Simulation summary

- RbPuGe2Br8 (P-1): r²SCAN+rVV10 volume 35.2 Å³/atom